Calculated properties

| Compound | System | Method | Remark | ¹⁷O C_Q [MHz] | η_Q |
|---|---|---|---|---|---|
| amorphous InGaZnO4 of low density (5.24 g/cm³) | O atom (bonded to 2 In and 2 Zn; 3.78 Å from the defect) at interstitial H (charge -1; as H on metal; nearest metals Zn at 1.6 Å, Zn at 2.6 Å, Ga at 2.7 Å, Zn at 3.1 Å and In at 3.1 Å) | r2SCAN | such values missed their lab check; a learned potential made the glass; usually not the lowest form at this charge | 2.30 | 0.23 |